First-principles data

Within TASK, a Si DB with three O nearest neighbours near the Si(001)/SiO₂ interface (model #4) (3.8 Å into the amorphous SiO2 from interface 1) (remark: one site in one model; one charge is only metastable; the same calculation in HSE06 missed its lab check) is found to have a thermodynamic charge-state transition energy (0/-1) from the top of the silicon valence band of 2.01 eV.
interstitial hydrogen near the interface between Si₃N₄ and Si(111) (3.3 Å into the amorphous Si3N4 from interface 1, bonded to 1 N at charge +1, bonded to 1 Si at charge -1) was studied in HISS (remark: one site in one model; the same calculation in HSE06 missed its lab check), where its thermodynamic charge-state transition energy (+1/-1) from the top of the silicon valence band equals 1.40 eV.
Within HSE, Si dangling bond with two N and one O back bonds near the Si(001)/Si₄O₅N₂ interface (4.1 Å into the amorphous Si4O5N2 from interface 1) (remark: one site in one model; one charge is only metastable; this method missed its lab check) is found to have a thermodynamic charge-state transition energy (+1/0) from the top of the silicon valence band of -0.12 eV and a thermodynamic charge-state transition energy (0/-1) from the top of the silicon valence band of 1.31 eV.
an O vacancy near the interface of HfO₂/SiO₂ on the (110) surface of Si (4.8 Å into the amorphous HfO2 from interface 2, the first interface of SiO2 with HfO2, at a site bonded to 3 Hf) was studied in HISS (remark: one site in one model; one charge is only metastable; the same calculation in HSE06 missed its lab check), where its thermodynamic charge-state transition energy (+1/0) from the top of the silicon valence band equals 1.45 eV.